Computed values

Crystal & Case & Functional & Remark & Result \\
\hline
hydroxylated m-ZrO2(-111) with 4.5 bridging OH/nm² & tricarbonyl(trimethylenemethane)ruthenium adsorbed on a full inhibitor layer of butanal (bound by butanal + H* → C4H9O*; 3.0 per nm²), less one molecule per cell,, 1.33 nm² cell, gas at 10 Pa & transition-state theory on optB88-vdW//r2SCAN+rVV10 & not checked against measurements; with estimated vibrations & log10 of the equilibrium site occupancy (fraction of sites) by the intact molecule at 250 °C, neglecting reactions -3.8 \\
bare C54-TiSi2(001) & tetrakis(dimethylamido)hafnium adsorbed on a full inhibitor layer of aniline (bound by aniline → C6H6N* + H*; 4.5 per nm²), less one molecule per cell,, 1.57 nm² cell, gas at 10 Pa & transition-state theory on r2SCAN+rVV10 & not checked against measurements; other bonds change too; the slab has a lower form; with estimated vibrations & log10 of the equilibrium site occupancy (fraction of sites) by the intact molecule at 250 °C, neglecting reactions -7.4 \\
bare Ru(0001) & (cyclopentadienyl)tris(dimethylamido)hafnium adsorbed on a full inhibitor layer of methanethiol (bound by MeSH → CH3S* + ½ H2; 6.3 per nm²), 1.57 nm² cell, gas at 10 Pa & transition-state theory on optB88-vdW//r2SCAN+rVV10 & not checked against measurements; with estimated vibrations & log10 of the equilibrium site occupancy (fraction of sites) by the intact molecule at 250 °C, neglecting reactions -8.1 \\
bare TiN(100) slab & MoF6 adsorbed on a full inhibitor layer of bis(dimethylamino)dimethylsilane (bound by SiMe2(NMe2)2 → SiC4H12N* + C2H6N*; 1.1 per nm²), less one molecule per cell,, 1.78 nm² cell, gas at 10 Pa & transition-state theory on optB88-vdW//r2SCAN+rVV10 & not checked against measurements; with estimated vibrations & log10 of the equilibrium site occupancy (fraction of sites) by the intact molecule at 400 °C, neglecting reactions 0.0 \\